Within PW6B95-D3(BJ)//ωB97X-D3(BJ), gaseous RuCl2F2 is found to have an energy of the triplet relative to the quintet of 3.8 kJ/mol and an energy of the singlet relative to the quintet of 8.7 kJ/mol.